Simulation summary

We ran r2SCAN on Zr3Te2Se (space group R32, no. 155) (remark: without LO-TO splitting) and found that its highest zone-center phonon is 230 cm⁻¹. We ran optB88-vdW on ScBS3 (space group C2/m, no. 12) and found that its calculated band gap is 1.10 eV. We ran optB86b-vdW on Ga6P2As3Sb (space group P3m1, no. 156) and found that its volume is 23.2 Å³ per atom. When Bi3S3O2 (space group I4/mmm) is calculated with HSE06+D3(BJ), the calculated band gap is 0.75 eV.